Computed values

β-pyrochlore Os₂CsO₆, v_Cs× defect, pure-element reservoirs, 36-atom supercell; PBEsol; formation energy: 3.66 eV
ordered Mg₀.₇₅Zn₀.₂₅O (space group R3̄m), v_Zn× defect, pure-element reservoirs, 32-atom supercell; AM05 (remark: doubtful: it includes the strain energy of another functional's geometry); formation energy: 5.89 eV
BiSbSeTe₂ (space group R3m), Teᵢ× defect, pure-element reservoirs, 35-atom supercell; PBE+D3(BJ); formation energy: 2.34 eV
TiHf₃S₄Se₄ (space group P3m1), S_Se× defect (site 1 of 4), pure-element reservoirs, 48-atom supercell; PBE (remark: doubtful: it includes the strain energy of another functional's geometry); formation energy: -0.50 eV
Ti₃W₃Al₂C₄ (titanium tungsten aluminum carbide) (space group P3̄m1), v_W× defect (3-fold site), pure-element reservoirs, 48-atom supercell; PBE; formation energy: 2.44 eV
YSc3InN5 (space group Imm2), neutral Sc vacancy (site 2 of 3), 30-atom cell, from the pure elements; r²SCAN (remark: doubtful: it includes the strain energy of another functional's geometry); formation energy: 9.99 eV
CoNiSi4 (space group P4/mmm), neutral Si vacancy, 24-atom cell, from the pure elements; PBEsol; formation energy: 2.43 eV
GeSiN₂O (space group Cc), Ge_Si× defect, pure-element reservoirs, 30-atom supercell; MACE-MPA-0+D3(BJ) (machine-learned potential); formation energy: 2.84 eV
Rb-Bi compound Rb₂Bi₃ (space group Fmmm), v_Rb× defect (8-fold site), Bi-rich case, periodic cell with 30 atoms; LDA (remark: doubtful: it includes the strain energy of another functional's geometry); formation energy: 1.26 eV
ordered WS₀.₅Se₁.₅ (space group P3m1), v_S× defect, pure-element reservoirs, 24-atom supercell; MACE-MPA-0 (machine-learned potential) (remark: doubtful: it includes the strain energy of another functional's geometry); formation energy: 3.00 eV
InGa3N2As2 (space group Amm2), neutral Ga vacancy (site 1 of 2), 32-atom cell, from the pure elements; LDA; formation energy: 0.52 eV
ordered Zn₀.₅Cd₀.₅Se (space group R3m), v_Zn× defect, pure-element reservoirs, 28-atom supercell; vdW-DF-C09 (remark: doubtful: it includes the strain energy of another functional's geometry); formation energy: 2.97 eV
WS₂ (tungsten sulfide), S_W× defect in a sheet, W-rich case, periodic cell with 36 atoms; PET-MAD-S 1.6 (machine-learned potential); formation energy: 7.24 eV
InGaAl2N4 (space group Pm), neutral Al-on-In antisite, 32-atom cell, from the pure elements; AM05 (remark: doubtful: it includes the strain energy of another functional's geometry); formation energy: -3.23 eV
W2RuIrO8 (space group Cmm2), neutral Ru-on-W antisite (site 2 of 2), 24-atom cell, from the pure elements; r²SCAN+rVV10 (remark: doubtful: it includes the strain energy of another functional's geometry); formation energy: 2.28 eV
NbSe2 (space group P63/mmc), neutral Se vacancy, 24-atom cell, Nb-rich; optB86b-vdW (remark: doubtful: it includes the strain energy of another functional's geometry); formation energy: 1.09 eV
NbMo3S4Se4 (space group Pm), neutral S vacancy (site 1 of 4), 24-atom cell, from the pure elements; optB88-vdW (remark: doubtful: it includes the strain energy of another functional's geometry); formation energy: 2.84 eV
AlGaNP (space group P3m1), Cuᵢ× defect, pure-element reservoirs, 36-atom supercell; PBE; formation energy: 1.78 eV
ZrTiCN (space group P4/mmm), v_Ti× defect, pure-element reservoirs, 32-atom supercell; PET-MAD-S 1.6 (machine-learned potential); formation energy: 4.50 eV
HfZr2TiO8 (space group I-4), neutral Hf vacancy, 48-atom cell, from the pure elements; PET-OMat-S+D3(BJ) (machine-learned potential); formation energy: 16.78 eV
W₂MoC₃ (tungsten molybdenum carbide) (space group P6̄m2), W_Mo× defect, pure-element reservoirs, 24-atom supercell; r²SCAN; formation energy: -0.02 eV
CaMg3H8 (space group Immm), neutral H vacancy (next to 1 Ca, 1 H and 2 Mg), 24-atom cell, from the pure elements; PBEsol; formation energy: 1.29 eV
Cd2ZnSe2Te (space group Cm), neutral Se vacancy (next to 2 Cd and 2 Zn), 36-atom cell, from the pure elements; PBEsol; formation energy: 2.64 eV
LiTi₂O₄ (lithium titanium oxide) (space group I4₁/amd), v_Li× defect, pure-element reservoirs, 28-atom supercell; PBEsol; formation energy: 2.39 eV
Ge₂Si₅ (space group Cm), v_Ge× defect (site 3 of 4), Ge-rich case, periodic cell with 42 atoms; PBE; formation energy: 3.19 eV
ordered Ge₀.₅Si₂.₅N₄ (space group I4̄), Hᵢ× defect, pure-element reservoirs, 28-atom supercell; SevenNet-0+D3(BJ) (machine-learned potential); formation energy: 0.65 eV
NaFeAs (space group P4/nmm), neutral Na vacancy, 24-atom cell, from the pure elements; PBE (remark: doubtful); formation energy: 0.80 eV
InGa₄AlSb₆ (indium gallium aluminum antimonide) (space group R3), v_Sb× defect (next to 4 Ga), pure-element reservoirs, 24-atom supercell; PBEsol; formation energy: 2.91 eV
NbMo3S8 (space group Pmm2), neutral Nb-on-Mo antisite (site 2 of 3), 24-atom cell, from the pure elements; PBE (remark: doubtful: it includes the strain energy of another functional's geometry); formation energy: -0.49 eV
Be₃ZnO₄ (beryllium zinc oxide) (space group Amm2), Be_Zn× defect, pure-element reservoirs, 32-atom supercell; PBEsol+D3 (remark: doubtful: it includes the strain energy of another functional's geometry); formation energy: -2.50 eV
Zn₅CdSe₅Te (space group Cm), v_Zn× defect (site 3 of 5), pure-element reservoirs, 36-atom supercell; SevenNet-0 (machine-learned potential); formation energy: 2.09 eV
ScLi₅N₂Te (space group P4/mmm), Scᵢ× defect, pure-element reservoirs, 36-atom supercell; PET-OMat-S (machine-learned potential); formation energy: -0.33 eV